DFT results

r2SCAN predicts that orthorhombic GaMnZr (Amm2) has a states at the Fermi level of 0.65 per eV per atom. r2SCAN predicts that V4Mn5Si (P4/mmm) has a magnetisation of 0.37 T and a spin polarisation at Fermi level of 41 %. r2SCAN gives orthorhombic Sc₅BiSe₄ (Immm) a wavelength (dip in reflectance) of 530 nm and a reflectance (dip in reflectance) of 24 %. r2SCAN gives monoclinic PtNiLa₃ (P2₁/m) a states at the Fermi level of 0.76 per eV per atom. r2SCAN predicts that hexagonal ZnSr₂GeSi₂ (P6₃/mmc) has a unscreened plasma energy of free electrons of 3.30 eV, a least unscreened plasma energy over polarisations of 1.15 eV, a lowest plasmon of 12.83 eV, a sunlight absorbed by an opaque piece of 54 %, a daylight through a 10 nm film of 35 % and a width of hyperbolic range of 0.04 eV. r²SCAN shifted to the HSE06 gap predicts that tetragonal Bi₄Ni₄Hf₃ (I-42m) has a refractive index at 589 nm (across c) of 5.51 and a refractive index at 589 nm (along c) of 5.03. r²SCAN+rVV10 predicts that trigonal TmCaNaBr₆ (P-31c) has a mean electron effective mass of 1.40 electron masses. r2SCAN predicts that cubic MgSr₂SbO₆ (Fm-3m) has a Curie temperature of 119 K, a mean field temperature of 180 K, a Curie Weiss temperature of 180 K and a magnon bandwidth of 808 meV.